DFT results

Ar + Sb system (two neutral atoms in free space), different orbitals for different spins, lowest state found / scalar-relativistic r²SCAN / net number of unpaired spins (2 Å apart): 1 / net number of unpaired spins (2.2 Å apart): 1 / net number of unpaired spins (2.4 Å apart): 1 / net number of unpaired spins (2.6 Å apart): 3 / net number of unpaired spins (2.8 Å apart): 3 / net number of unpaired spins (3 Å apart): 3
Cu + La system (two neutral atoms in free space), different orbitals for different spins, lowest state found / scalar-relativistic ωB97M-V (remark: unlike r2SCAN's) / net number of unpaired spins (0.3 Å apart): 2 / net number of unpaired spins (0.35 Å apart): 2 / net number of unpaired spins (0.4 Å apart): 2
Br + Lu system (two neutral atoms in free space), different orbitals for different spins, lowest state found / scalar-relativistic CCSD(T) (remark: unlike r2SCAN's) / net number of unpaired spins (1 Å apart): 2
Ge + Os system (two neutral atoms in free space), different orbitals for different spins, lowest state found / scalar-relativistic r²SCAN (remark: spin-contaminated, so the true ground state's may differ) / net number of unpaired spins (1.3 Å apart): 0.00